Relaxed structures from a DFT study of Ge on Al's site in Al8SbAs7 (F-43m)

They can include metastable forms and reference structures, such as a clean host or a free molecule. Learned potentials proposed many of the starting structures, and made any amorphous part.

A periodic cell (Al31As28GeSb4, charge +1), relaxed in r2SCAN:
64
Lattice="0 11.485 0 -11.485 0 0 0 0 11.485" pbc="T T T"
As -2.877 2.872 0.007
As -8.614 8.608 0.007
Al -4.313 1.431 1.431
Al -1.437 4.316 1.407
Al -10.056 7.173 1.43
Al -7.17 10.048 1.407
Ge -10.011 1.475 1.451
Al -7.224 4.263 1.532
Al -4.253 7.233 1.495
Al -1.521 9.965 1.542
As -8.624 0.006 2.869
As -2.889 0.004 2.878
As -11.48 2.861 2.869
As -5.723 2.874 2.874
As -2.868 5.728 2.867
As -8.612 5.764 2.874
As -11.482 8.597 2.878
As -5.758 8.618 2.868
Al -9.958 4.249 4.249
Al -1.444 1.4 4.32
Al -7.236 1.528 4.25
Al -4.307 4.315 4.316
Al -7.171 7.18 4.317
Al -1.507 7.228 4.254
Al -10.087 10.043 4.319
Al -4.257 9.979 4.254
As -2.866 2.871 5.73
As -5.74 5.746 5.741
Sb -0.007 5.722 5.731
As -8.616 8.622 5.73
Sb -5.763 11.479 5.731
As -8.611 2.875 5.76
As -2.874 8.611 5.751
As -0.004 11.482 5.753
Al -10.056 1.432 7.172
Al -4.252 1.485 7.227
Al -1.502 4.245 7.242
Al -7.168 4.317 7.175
Al -10 7.233 7.226
Al -4.314 7.173 7.175
Al -7.242 9.985 7.242
Al -1.438 10.047 7.178
As -8.615 0.012 8.608
As -11.476 2.871 8.609
As -5.746 2.874 8.609
As -8.612 5.739 8.609
As -2.871 5.752 8.611
As -5.735 8.615 8.612
As -0.007 8.616 8.616
As -2.87 11.478 8.616
Al -7.16 1.411 10.04
Al -1.509 1.521 9.977
Al -4.244 4.247 9.982
Al -10.075 4.325 10.04
Al -7.239 7.242 9.982
Al -1.435 7.175 10.05
Al -9.963 9.976 9.976
Al -4.312 10.051 10.05
As -5.736 0.001 11.483
As -8.598 2.888 11.482
Sb -5.75 5.736 11.471
As -0.001 5.75 11.482
As -2.87 8.617 11.476
Sb -0.038 11.447 11.47

A periodic cell (Al31As28GeSb4, charge -1), relaxed in r2SCAN:
64
Lattice="0 11.485 0 -11.485 0 0 0 0 11.485" pbc="T T T"
Sb -5.714 5.761 0.019
As -2.827 8.646 0.003
Sb -11.348 0.128 0.143
Al -4.33 1.406 1.418
Al -1.545 4.351 1.42
Al -10.067 7.143 1.417
Al -7.124 9.931 1.422
Al -7.241 4.232 1.458
Al -4.21 7.264 1.515
Al -1.439 10.033 1.505
Ge -9.826 1.652 1.741
As -5.761 2.84 2.857
As -0.236 3.01 2.903
As -8.633 5.712 2.856
As -2.904 5.762 2.891
As -11.477 8.585 2.869
As -5.713 8.569 2.89
As -8.467 11.239 2.903
As -2.888 11.479 2.869
Al -7.234 1.405 4.223
Al -10.067 4.24 4.223
Al -1.487 1.453 4.31
Al -4.327 4.283 4.303
Al -7.189 7.145 4.303
Al -1.498 7.228 4.258
Al -10.02 9.988 4.311
Al -4.245 9.972 4.258
As -8.641 2.832 5.676
As -5.755 5.716 5.738
As -11.483 11.478 5.693
As -2.899 2.862 5.769
Sb -11.479 5.761 5.774
As -8.61 8.575 5.767
As -2.86 8.612 5.762
Sb -5.713 11.477 5.774
Al -10.059 1.413 7.146
Al -7.206 4.266 7.139
Al -1.503 4.246 7.234
Al -4.314 7.158 7.167
Al -7.227 9.969 7.235
Al -1.41 10.062 7.176
Al -4.227 1.477 7.283
Al -9.996 7.25 7.283
As -11.481 2.859 8.593
As -5.756 2.862 8.597
As -8.612 5.718 8.594
As -2.872 5.749 8.617
As -5.723 8.6 8.617
As -8.614 11.477 8.593
As -11.476 8.663 8.659
As -2.812 11.482 8.656
Al -7.174 1.41 10.027
Al -4.274 4.248 9.978
Al -10.062 4.301 10.024
Al -7.227 7.2 9.977
Al -1.431 1.5 10.056
Al -1.429 7.188 10.055
Al -9.972 10.044 10.059
Al -4.285 10.044 10.055
As -8.565 2.911 11.355
As -2.907 2.862 11.468
As -0.029 5.72 11.468
As -8.61 8.566 11.469
As -5.752 11.444 11.469

A periodic cell (Al31As28GeSb4, atomic moments summing to 0.4 μB), relaxed in r2SCAN:
64
Lattice="0 11.485 0 -11.485 0 0 0 0 11.485" pbc="T T T"
Sb -11.471 0.005 0.003
As -2.877 2.867 0.004
Sb -5.739 5.739 0.005
As -8.606 8.596 0.004
As -2.857 8.616 0.003
As -5.739 11.467 -0.001
Al -4.313 1.418 1.429
Al -1.473 4.334 1.43
Al -10.055 7.16 1.429
Al -7.139 10 1.43
Ge -9.973 1.5 1.549
Al -7.231 4.242 1.502
Al -4.241 7.233 1.507
Al -1.482 9.99 1.514
As -2.873 -0.001 2.875
As -5.733 2.86 2.872
As -0.087 2.939 2.89
As -8.612 5.74 2.872
As -2.882 5.745 2.884
As -11.473 8.6 2.876
As -5.728 8.592 2.885
As -8.534 11.386 2.89
Al -7.222 1.473 4.247
Al -10.001 4.254 4.248
Al -1.45 1.43 4.321
Al -4.311 4.301 4.317
Al -7.171 7.162 4.317
Al -1.494 7.23 4.256
Al -10.043 10.024 4.321
Al -4.244 9.98 4.258
As -8.615 2.859 5.726
As -5.743 5.729 5.749
Sb 0.001 5.741 5.75
As -11.48 11.479 5.73
Sb -5.737 11.476 5.749
As -2.879 2.863 5.753
As -8.61 8.595 5.753
As -2.864 8.609 5.758
Al -10.051 1.422 7.164
Al -1.494 4.244 7.237
Al -7.18 4.294 7.171
Al -4.309 7.163 7.178
Al -7.229 9.978 7.237
Al -1.422 10.052 7.18
Al -4.248 1.476 7.252
Al -9.995 7.226 7.253
As -11.475 2.864 8.605
As -5.747 2.864 8.615
As -8.61 5.725 8.616
As -2.867 5.742 8.62
As -11.483 8.62 8.628
As -5.73 8.605 8.619
As -8.609 11.482 8.606
As -2.853 11.475 8.628
Al -7.166 1.406 10.047
Al -1.484 1.506 9.999
Al -4.254 4.245 9.993
Al -10.067 4.306 10.047
Al -7.23 7.221 9.99
Al -9.968 9.989 10.001
Al -1.429 7.173 10.059
Al -4.3 10.044 10.059
As -8.589 2.883 11.442
As -0.007 5.734 11.484

A periodic cell (Al31As28GeSb4, charge +1), relaxed in r2SCAN:
64
Lattice="0 11.485 0 -11.485 0 0 0 0 11.485" pbc="T T T"
Sb -5.743 5.74 0.013
Al -4.314 1.436 1.426
Al -1.426 4.309 1.424
Al -10.048 7.17 1.425
Al -7.176 10.058 1.424
Al -9.987 1.498 1.494
Al -7.244 4.239 1.498
Al -4.243 7.242 1.489
Al -1.486 9.996 1.488
As -2.861 0.009 2.863
As -5.734 2.879 2.875
As -0.002 2.875 2.864
As -2.87 5.737 2.854
As -8.604 5.75 2.874
As -11.476 8.621 2.864
As -5.747 8.616 2.855
As -8.611 11.482 2.864
Al -7.239 1.497 4.24
Al -9.986 4.247 4.239
Al -1.48 7.21 4.224
Al -4.272 10.006 4.224
Al -1.424 1.434 4.301
Al -4.282 4.305 4.298
Al -7.179 7.203 4.298
Al -10.052 10.06 4.301
As -11.482 0.003 5.733
Sb -5.737 0.012 5.739
As -8.604 2.88 5.742
As -2.868 2.864 5.727
Sb -11.472 5.747 5.739
As -5.743 5.742 5.745
As -8.62 8.616 5.727
As -2.852 8.632 5.728
Al -10.049 1.435 7.175
Al -4.242 1.5 7.235
Al -1.488 4.24 7.204
Al -7.184 4.3 7.206
Al -9.984 7.242 7.235
Ge -4.296 7.187 7.163
Al -7.243 9.995 7.205
Al -1.412 10.071 7.2
As -2.868 0.004 8.61
As -5.753 2.856 8.612
As -0.001 2.878 8.609
As -8.628 5.731 8.612
As -2.872 5.745 8.615
As -11.48 8.617 8.609
As -5.739 8.61 8.615
As -8.605 11.484 8.609
Al -1.491 1.498 9.988
Al -4.283 4.236 9.995
Al -7.249 7.2 9.995
Al -9.984 9.994 9.987
Al -7.18 1.423 10.057
Al -10.06 4.302 10.057
Al -1.42 7.205 10.058
Al -4.28 10.063 10.058
Sb -11.476 0.006 11.479
As -8.613 2.87 11.475
As -2.867 2.88 11.478
As -0.005 5.744 11.474
As -8.604 8.617 11.479
As -2.866 8.619 11.481
As -5.739 11.479 11.475

A periodic cell (Al31As28GeSb4, charge -1), relaxed in r2SCAN:
64
Lattice="0 11.485 0 -11.485 0 0 0 0 11.485" pbc="T T T"
As -5.751 0.022 0.006
As -2.873 2.834 0.027
As -11.462 5.732 0.006
As -8.65 8.61 0.027
Sb -0.002 11.482 -0.001
Al -1.427 4.3 1.417
Al -7.183 10.057 1.416
Al -4.326 1.4 1.451
Al -9.985 1.499 1.47
Al -7.215 4.269 1.452
Al -10.085 7.157 1.451
Al -4.241 7.244 1.458
Al -1.498 9.986 1.492
As -5.748 2.857 2.83
As -8.627 5.736 2.83
As -2.872 5.735 2.84
As -5.749 8.613 2.84
As -0.007 2.856 2.86
As -0.026 8.601 2.885
As -8.628 11.476 2.859
As -2.884 11.456 2.884
Al -7.244 1.495 4.227
Al -9.989 4.24 4.227
Al -4.327 4.289 4.245
Al -7.194 7.156 4.244
Al -1.44 1.41 4.3
Al -1.533 7.22 4.273
Al -10.074 10.046 4.301
Al -4.264 9.95 4.273
As -5.829 5.655 5.555
Sb -5.743 0.017 5.724
As -8.645 2.838 5.734
As -2.855 2.892 5.709
Sb -11.467 5.741 5.723
As -8.592 8.627 5.708
As -0.032 11.454 5.738
As -2.923 8.561 5.784
Al -7.183 4.301 7.11
Al -10.084 1.398 7.17
Al -4.237 1.511 7.207
Al -1.428 4.216 7.231
Al -9.974 7.247 7.207
Al -1.47 10.014 7.174
Al -7.269 10.055 7.229
Ge -4.448 7.036 7.308
As -8.635 0.035 8.611
As -2.872 0.012 8.601
As -11.449 2.847 8.61
As -5.727 2.898 8.584
As -8.585 5.757 8.584
As -11.472 8.612 8.602
As -2.683 5.65 8.686
As -5.834 8.8 8.684
Al -7.156 1.446 10.026
Al -1.488 1.495 9.986
Al -4.191 4.236 9.987
Al -10.038 4.328 10.025
Al -7.247 7.293 9.987
Al -9.989 9.996 9.986
Al -1.379 7.155 10.061
Al -4.328 10.105 10.06
Sb -5.723 5.761 11.427
As -2.859 8.625 11.443
As -8.603 2.881 11.454

A periodic cell (Al31As28GeSb4, atomic moments summing to 0.5 μB), relaxed in r2SCAN with forces of up to 0.12 eV/Å left:
64
Lattice="0 11.485 0 -11.485 0 0 0 0 11.485" pbc="T T T"
As -2.874 2.86 0.005
As -8.625 8.609 0.005
Al -4.319 1.418 1.431
Al -1.429 4.304 1.415
Al -10.065 7.163 1.432
Al -7.18 10.054 1.416
Al -9.983 1.499 1.48
Al -7.23 4.253 1.474
Al -4.24 7.243 1.476
Al -1.492 9.99 1.484
As -5.739 2.867 2.849
As -8.615 5.744 2.849
As -2.869 5.734 2.847
As -5.748 8.616 2.847
As -0.004 2.868 2.857
As -0.001 8.614 2.865
As -8.616 11.479 2.859
As -2.868 11.482 2.865
Al -7.242 1.499 4.23
Al -9.983 4.241 4.23
Al -1.497 7.22 4.233
Al -4.261 9.986 4.234
Al -1.429 1.425 4.297
Al -4.306 4.296 4.271
Al -7.186 7.178 4.271
Al -10.058 10.053 4.298
Sb -5.737 0.013 5.726
As -8.624 2.859 5.74
As -2.862 2.879 5.715
Sb -11.468 5.745 5.726
As -5.773 5.71 5.658
As -8.603 8.62 5.716
As -2.86 8.621 5.728
As -0.006 11.477 5.731
Al -10.065 1.419 7.174
Al -4.238 1.507 7.221
Al -1.463 4.231 7.216
Al -7.18 4.303 7.153
Ge -4.339 7.143 7.198
Al -9.976 7.245 7.222
Al -7.251 10.02 7.218
Al -1.431 10.052 7.18
As -8.615 0.016 8.607
As -2.867 0.006 8.601
As -11.469 2.867 8.607
As -5.742 2.88 8.596
As -8.603 5.741 8.595
As -2.792 5.712 8.636
As -11.477 8.617 8.6
As -5.771 8.69 8.636
Al -7.165 1.435 10.038
Al -1.492 1.501 9.982
Al -4.235 4.24 9.983
Al -10.048 4.316 10.037
Al -7.245 7.246 9.983
Al -9.982 9.991 9.98
Al -1.402 7.181 10.054
Al -4.302 10.08 10.055
Sb -11.481 0.001 11.473
As -5.745 0.005 11.478
As -8.606 2.876 11.461
As -11.477 5.738 11.477
Sb -5.732 5.75 11.46
As -2.864 8.618 11.459

A periodic cell (Al31As28GeSb4, charge -1), relaxed in r2SCAN with forces of up to 0.19 eV/Å left:
64
Lattice="0 11.485 0 -11.485 0 0 0 0 11.485" pbc="T T T"
Sb -5.741 5.744 0.015
Sb -11.295 0.191 0.156
Al -4.303 1.419 1.424
Al -1.48 4.303 1.394
Al -10.066 7.182 1.424
Al -7.182 10.006 1.393
Al -1.414 10.071 1.388
Al -7.252 4.234 1.516
Al -4.233 7.253 1.485
Ge -9.283 2.202 2.219
As -0.022 8.617 2.841
As -2.868 11.464 2.841
As -5.704 2.861 2.865
As -0.096 2.924 2.905
As -2.876 5.737 2.862
As -8.625 5.781 2.865
As -5.748 8.609 2.862
As -8.561 11.39 2.905
Al -7.243 1.516 4.241
Al -9.97 4.243 4.242
Al -1.488 7.23 4.237
Al -4.256 9.998 4.237
Al -1.463 1.403 4.303
Al -4.307 4.302 4.305
Al -7.183 7.178 4.305
Al -10.083 10.023 4.303
Sb -5.731 0.017 5.747
As -2.876 2.867 5.738
As -5.758 5.727 5.734
Sb -11.469 5.754 5.747
As -8.619 8.609 5.738
As -2.885 8.601 5.728
As -0.01 11.475 5.735
As -8.621 2.865 5.777
Al -10.061 1.424 7.186
Al -1.494 4.249 7.222
Al -7.187 4.299 7.187
Al -4.324 7.162 7.16
Al -7.237 9.991 7.221
Al -1.449 10.036 7.166
Al -4.232 1.486 7.259
Al -10 7.253 7.258
As -5.757 2.86 8.618
As -0.03 2.853 8.602
As -8.625 5.729 8.618
As -2.889 5.736 8.6
As -5.75 8.597 8.6
As -0.02 8.628 8.624
As -8.633 11.455 8.602
As -2.857 11.465 8.624
Al -7.189 1.384 10.028
Al -4.264 4.241 9.992
Al -10.101 4.296 10.028
Al -7.244 7.221 9.992
Al -1.454 7.172 10.036
Al -4.313 10.031 10.035
Al -1.432 1.404 10.05
Al -10.082 10.053 10.051
As -8.6 2.885 11.403
As -2.883 2.843 11.453
As -0.022 5.738 11.473
As -8.642 8.602 11.452
As -2.854 8.631 11.469
As -5.747 11.463 11.473

A periodic cell (Al31As28GeSb4, charge -1), relaxed in r2SCAN with forces of up to 0.15 eV/Å left:
64
Lattice="0 11.485 0 -11.485 0 0 0 0 11.485" pbc="T T T"
Sb -5.766 5.72 0.008
As -8.75 2.735 0.063
Al -4.317 1.44 1.422
Al -7.317 4.168 1.402
Al -1.431 4.344 1.407
Al -10.046 7.168 1.422
Al -1.485 10 1.418
Al -7.142 10.055 1.407
Al -4.267 7.218 1.485
Ge -10.876 0.609 2.398
As -2.856 0.023 2.837
As -5.737 2.899 2.839
As -8.587 5.747 2.839
As -11.463 8.63 2.836
As -0.069 2.957 2.93
As -2.866 5.757 2.863
As -5.729 8.619 2.863
As -8.528 11.417 2.93
Al -7.213 1.525 4.238
Al -9.962 4.272 4.238
Al -1.475 7.26 4.223
Al -4.225 10.011 4.223
Al -1.445 1.446 4.339
Al -4.311 4.318 4.297
Al -7.168 7.174 4.297
Al -10.04 10.042 4.339
Sb -5.721 0.013 5.723
As -8.603 2.883 5.744
Sb -11.473 5.763 5.724
As -5.731 5.755 5.73
As -2.849 8.637 5.735
As -11.474 0.012 5.779
As -2.904 2.875 5.756
As -8.61 8.582 5.755
Al -10.047 1.439 7.189
Al -7.161 4.325 7.173
Al -1.494 4.267 7.208
Al -4.296 7.189 7.156
Al -7.218 9.992 7.207
Al -1.416 10.069 7.191
Al -4.268 1.502 7.258
Al -9.984 7.218 7.258
As -8.572 0.017 8.589
As -2.857 0.017 8.62
As -11.468 2.914 8.588
As -5.756 2.882 8.621
As -8.603 5.73 8.621
As -2.86 5.765 8.597
As -11.469 8.628 8.62
As -5.721 8.625 8.596
Al -1.485 1.554 9.971
Al -4.256 4.275 9.975
Al -7.21 7.23 9.974
Al -1.421 7.179 10.046
Al -9.932 10.001 9.972
Al -4.306 10.065 10.045
Al -7.223 1.501 10.094
Al -9.985 4.262 10.094
Sb -11.46 0.026 11.408
As -5.736 0.02 11.46
As -2.873 2.899 11.477
As -11.465 5.75 11.46
As -8.587 8.612 11.477
As -2.895 8.591 11.462

A periodic cell (Al63As56GeSb8, atomic moments summing to 0.4 μB), relaxed in r2SCAN:
128
Lattice="-11.485 0 11.485 0 11.485 11.485 -11.485 11.485 0" pbc="T T T"
As -5.737 2.872 2.871
As -0.102 2.897 2.923
As -8.612 5.745 2.871
As -2.88 5.751 2.875
As -5.739 8.608 2.873
As -8.577 11.4 2.903
Al -4.309 4.312 4.313
Al -7.175 7.177 4.312
Al -10.065 10.031 4.32
Al -12.957 12.913 4.33
As -2.88 2.874 5.749
Sb -11.481 5.744 5.743
As -5.741 5.746 5.743
Sb -0.006 5.751 5.749
As -8.614 8.612 5.743
Sb -17.223 11.49 5.746
As -11.497 11.479 5.737
Sb -5.735 11.481 5.748
As -8.623 14.349 5.733
As -8.613 2.871 5.751
As -2.87 8.616 5.754
Al -7.172 4.313 7.177
Al -9.988 7.242 7.241
Al -4.31 7.177 7.179
Al -7.237 9.992 7.239
Al -12.922 10.05 7.176
Al -10.061 12.912 7.163
Al -15.728 12.99 7.243
Al -12.982 15.734 7.239
As -5.736 2.875 8.605
As -8.61 5.747 8.608
As -2.866 5.753 8.618
As -11.494 8.61 8.614
As -5.734 8.619 8.617
As 0.001 8.631 8.632
As -14.359 11.476 8.612
As -8.619 11.491 8.609
As -2.855 11.485 8.631
As -11.48 14.352 8.608
As -5.753 14.355 8.607
As -8.616 17.217 8.606
Al -10.053 4.321 10.025
Al -7.238 7.243 9.989
Al -9.994 9.991 9.985
Al -15.794 10.05 10.048
Al -18.637 12.91 10.012
Al -7.177 12.918 10.049
Al -12.981 12.977 9.984
Al -15.728 15.732 9.986
Al -10.054 15.793 10.048
Al -12.918 7.17 10.052
Al -4.306 10.058 10.057
Al -12.913 18.667 10.057
As -8.561 2.893 11.386
Sb -17.224 5.746 11.483
As -11.486 5.73 11.483
Sb -5.735 5.75 11.479
As -14.355 8.612 11.473
As -8.617 8.615 11.488
Sb -22.934 11.517 11.517
As -17.231 11.481 11.475
Sb -11.485 11.485 11.482
As -5.745 11.485 11.481
As -14.356 14.352 11.486
As -8.613 14.356 11.477
As -2.885 14.36 11.487
As -11.485 17.224 11.481
As -14.336 20.119 11.488
As -8.61 20.083 11.485
Al -12.95 4.325 12.915
Al -10.059 7.173 12.909
Al -18.644 10.025 12.902
Al -7.179 10.057 12.914
Al -15.797 12.911 12.907
Al -4.317 12.918 12.915
Al -12.915 15.792 12.912
Al -10.052 18.652 12.914
Al -15.729 7.244 12.978
Al -12.98 9.99 12.974
Ge -21.423 13.038 13.03
Al -9.99 12.98 12.976
Al -18.719 15.731 12.96
Al -7.234 15.735 12.976
Al -15.726 18.731 12.977
Al -12.963 21.493 13.004
As -8.627 5.726 14.342
As -17.234 14.346 14.344
As -14.36 17.214 14.349
As -11.48 8.614 14.352
As -5.758 8.608 14.351
As -14.356 11.489 14.352
As -8.614 11.482 14.357
As -2.884 11.487 14.359
As -11.489 14.355 14.356
As -11.481 20.085 14.358
Al -12.982 7.245 15.733
Al -15.728 9.99 15.732
Al -18.721 12.972 15.732
Al -7.236 12.981 15.735
Al -21.495 15.732 15.734
Al -9.989 15.733 15.734
Al -12.985 18.712 15.73
Al -15.746 21.471 15.73
Al -10.054 10.055 15.792
Al -12.916 12.916 15.793
Al -15.805 15.791 15.786
Al -18.669 18.647 15.783
As -8.615 8.607 17.212
As -11.487 11.482 17.226
As -14.36 14.355 17.215
As -17.232 17.224 17.218
As -14.357 20.098 17.224
Al -18.665 15.793 18.646
Al -15.798 18.66 18.648
Al -12.914 10.057 18.665
Al -10.053 12.916 18.654
Al -15.725 12.981 18.728
Al -12.985 15.736 18.712
Al -21.477 18.732 18.727
Al -18.72 21.469 18.708
As -8.609 11.485 20.086
As -11.481 14.359 20.088
As -14.359 17.233 20.09
As -17.222 20.096 20.09
Al -12.968 13.005 21.488
Al -15.741 15.738 21.464
Al -18.718 18.714 21.463
Al -21.45 21.488 21.488

A periodic cell (Al63As56GeSb8, charge +1), relaxed in r2SCAN:
128
Lattice="-11.485 0 11.485 0 11.485 11.485 -11.485 11.485 0" pbc="T T T"
As -2.88 2.873 0.008
Sb -5.746 5.74 0.005
As -8.614 8.608 0.011
As -2.878 0.007 2.873
As -5.739 2.871 2.873
As -8.613 5.745 2.874
As -2.864 5.73 2.872
As -11.476 8.607 2.873
As -5.75 8.616 2.874
Al -4.313 4.31 4.309
Al -7.174 7.17 4.31
Al -10.077 10.042 4.327
Al -12.926 12.892 4.324
Sb -5.744 0.002 5.742
As -8.613 2.871 5.747
As -2.867 2.873 5.734
Sb -11.482 5.741 5.741
As -5.741 5.741 5.744
Sb -0.006 5.731 5.732
As -8.609 8.614 5.737
As -2.87 8.612 5.747
Sb -5.75 11.476 5.736
As -14.356 8.613 5.752
As -11.483 11.485 5.752
As -8.61 14.359 5.765
Al -7.175 4.31 7.171
Al -9.996 7.235 7.239
Al -4.31 7.174 7.173
Al -7.24 9.991 7.244
Al -12.921 10.051 7.181
Al -10.053 12.917 7.187
Al -15.734 12.976 7.238
Al -12.978 15.73 7.241
As -8.613 0.006 8.607
As -11.479 2.874 8.604
As -5.753 2.872 8.62
As -14.356 5.748 8.617
As -8.611 5.729 8.622
As -2.872 5.746 8.613
As -17.222 8.614 8.618
As -11.487 8.616 8.615
As -5.737 8.611 8.614
As -0.007 8.614 8.616
As -14.354 11.482 8.615
As -8.613 11.489 8.618
As -2.869 11.476 8.617
As -11.479 14.356 8.617
As -5.749 14.352 8.618
As -8.617 17.221 8.618
Al -10.083 4.323 10.046
Al -12.921 7.184 10.049
Al -7.239 7.241 9.994
Al -9.991 9.993 9.994
Al -15.789 10.051 10.049
Al -18.648 12.891 10.046
Al -12.977 12.979 9.994
Al -15.73 15.731 9.993
Al -4.317 10.054 10.056
Al -7.177 12.918 10.059
Al -10.053 15.794 10.058
Al -12.916 18.654 10.055
Sb -5.753 5.731 11.482
As -11.486 5.754 11.484
As -14.354 8.617 11.483
As -8.612 8.615 11.491
As -2.871 8.613 11.478
As -17.218 11.485 11.486
Sb -11.482 11.487 11.488
As -5.743 11.483 11.485
Sb -0.033 11.459 11.457
As -20.099 14.358 11.497
As -14.354 14.357 11.491
As -8.614 14.355 11.482
As -11.486 17.226 11.485
Al -12.923 4.323 12.888
Al -10.053 7.187 12.917
Al -18.645 10.045 12.892
Al -7.177 10.057 12.919
Al -15.784 12.918 12.917
Al -4.323 12.917 12.918
Al -12.914 15.794 12.918
Al -10.053 18.647 12.918
Al -15.731 7.236 12.974
Al -12.976 9.994 12.98
Ge -21.5 12.945 12.954
Al -9.989 12.981 12.982
Al -18.711 15.745 13.02
Al -7.24 15.73 12.98
Al -15.738 18.717 12.986
Al -12.998 21.457 13.013
As -8.609 5.765 14.362
As -11.479 8.616 14.358
As -5.748 8.617 14.355
As -20.09 11.492 14.367
As -14.353 11.49 14.358
As -8.614 11.48 14.357
As -22.958 14.356 14.356
As -17.205 14.36 14.362
As -11.489 14.356 14.357
As -14.352 17.222 14.355
Al -12.977 7.241 15.729
Al -15.727 9.992 15.73
Al -18.707 13.02 15.748
Al -7.239 12.978 15.732
Al -21.437 15.744 15.744
Al -9.991 15.731 15.732
Al -12.985 18.719 15.741
Al -15.737 21.471 15.741
Al -10.052 10.058 15.794
Al -12.912 12.918 15.795
Al -15.786 15.807 15.806
Al -18.649 18.671 15.807
As -8.616 8.616 17.224
As -11.485 11.484 17.228
As -14.353 14.353 17.222
As -17.226 17.229 17.232
Al -10.053 12.918 18.648
Al -12.914 10.054 18.654
Al -15.737 12.986 18.719
Al -12.986 15.742 18.717
Al -18.651 15.806 18.671
Al -21.472 18.717 18.717
Al -15.796 18.661 18.663
Al -18.716 21.472 18.719
Al -12.999 13.018 21.457
Al -15.74 15.74 21.472
Al -18.718 18.718 21.473
Al -21.444 21.46 21.46

A periodic cell (Al63As56GeSb8, atomic moments summing to 0.5 μB), relaxed in r2SCAN:
128
Lattice="-11.485 0 11.485 0 11.485 11.485 -11.485 11.485 0" pbc="T T T"
As -5.738 2.876 2.872
As -0.098 2.914 2.914
As -8.61 5.747 2.872
As -2.878 5.75 2.874
As -5.737 8.611 2.872
As -8.574 11.393 2.911
Al -4.311 4.316 4.312
Al -7.172 7.179 4.31
Al -10.061 10.021 4.325
Al -12.95 12.911 4.326
Sb -5.741 0.002 5.741
As -8.611 2.874 5.746
As -2.88 2.877 5.749
Sb -11.481 5.746 5.742
As -5.745 5.745 5.744
Sb -0.003 5.753 5.749
As -8.608 8.607 5.749
As -11.489 11.481 5.736
As -8.624 14.344 5.732
As -2.867 8.621 5.754
Sb -5.734 11.484 5.75
Al -7.174 4.313 7.177
Al -9.991 7.243 7.24
Al -4.311 7.178 7.172
Al -12.919 10.049 7.168
Al -7.234 9.99 7.241
Al -10.059 12.911 7.171
Al -15.729 12.978 7.239
Al -12.982 15.739 7.241
As -5.735 2.874 8.607
As -8.611 5.751 8.607
As -2.87 5.758 8.617
As -11.496 8.614 8.612
As -5.73 8.618 8.617
As -14.353 11.474 8.611
As -8.616 11.489 8.611
As -11.481 14.356 8.611
As -5.755 14.355 8.604
As -8.615 17.216 8.604
Al -10.062 4.327 10.019
Al -12.919 7.172 10.048
Al -7.236 7.244 9.989
Al -15.793 10.047 10.047
Al -9.993 9.989 9.986
Al -18.643 12.908 10.023
Al -7.177 12.917 10.049
Al -12.98 12.976 9.987
Al -15.728 15.737 9.99
Al -10.053 15.794 10.05
Al -4.307 10.061 10.057
Al -12.91 18.665 10.058
As -8.572 2.913 11.388
Sb -17.224 5.746 11.484
As -11.491 5.735 11.479
Sb -5.734 5.755 11.481
As -14.354 8.612 11.475
As -8.619 8.612 11.489
As -2.853 8.634 11.482
Sb -22.943 11.513 11.512
As -17.229 11.475 11.476
Sb -11.483 11.486 11.482
As -5.748 11.486 11.484
As -14.357 14.352 11.488
As -8.613 14.357 11.478
As -2.885 14.36 11.486
As -11.484 17.223 11.485
As -8.608 20.086 11.486
Al -12.95 4.327 12.909
Al -10.062 7.17 12.908
Al -18.644 10.025 12.907
Al -7.178 10.051 12.914
Al -15.798 12.908 12.908
Al -4.32 12.919 12.915
Al -12.919 15.793 12.915
Al -10.05 18.652 12.915
Al -15.73 7.242 12.979
Al -12.979 9.99 12.974
Ge -21.426 13.026 13.028
Al -9.99 12.98 12.978
Al -18.716 15.734 12.963
Al -7.235 15.735 12.976
Al -15.722 18.733 12.976
Al -12.968 21.49 13.002
As -8.626 5.732 14.341
As -17.231 14.346 14.344
As -11.482 8.612 14.351
As -5.756 8.607 14.352
As -14.357 11.488 14.352
As -8.614 11.48 14.354
As -2.888 11.489 14.358
As -11.49 14.357 14.355
As -14.361 17.218 14.353
As -11.481 20.086 14.356
Al -12.982 7.243 15.734
Al -15.729 9.991 15.734
Al -18.717 12.966 15.733
Al -7.237 12.98 15.731
Al -21.491 15.735 15.735
Al -9.99 15.734 15.731
Al -12.985 18.714 15.732
Al -15.743 21.466 15.731
Al -10.055 10.052 15.789
Al -12.918 12.916 15.79
Al -15.804 15.788 15.787
Al -18.668 18.645 15.785
As -8.618 8.607 17.211
As -11.485 11.485 17.222
As -14.361 14.353 17.215
As -17.232 17.221 17.219
As -14.362 20.092 17.229
Al -18.667 15.788 18.643
Al -12.912 10.061 18.665
Al -10.052 12.917 18.65
Al -15.724 12.979 18.729
Al -12.986 15.735 18.71
Al -21.477 18.733 18.73
Al -15.8 18.653 18.653
Al -18.72 21.465 18.708
As -11.485 8.635 20.117
As -14.337 11.488 20.118
As -8.608 11.487 20.082
As -11.482 14.359 20.083
As -14.359 17.23 20.093
As -17.223 20.094 20.092
Al -12.964 13.003 21.49
Al -15.742 15.734 21.465
Al -18.72 18.712 21.465
Al -21.45 21.491 21.488
